{"formula": "Mg3Ag2Ga9", "sg": "Immm, no. 71", "case": "(121) slab", "xc": "DFT-r2SCAN", "surface energy [J/m2]": 0.7}
{"formula": "scheelite SrWO4", "sg": "I41/a", "case": "(112) surface", "xc": "DFT-r2SCAN", "surface energy [J/m2]": 0.6}